{"compound": "diamond cubic Si", "space_group": "Fd-3m", "system": "Bi on Si's site next to interstitial N, charge +1, spin 1/2, about Cs symmetry, nucleus: Si with 4 Si at 2.34 to 2.36 Å, 5.73 Å from the atom with the most spin, mean of 2 alike", "method": "HSE06", "remark": "sensitive to the k-mesh; the isotropic part lacks core polarization", "smallest-magnitude principal value of the ²⁹Si hyperfine tensor [MHz]": -7.80, "²⁹Si A-tensor principal component of second-largest magnitude [MHz]": -8.10, "largest-magnitude principal component of A(²⁹Si) [MHz]": -11.2}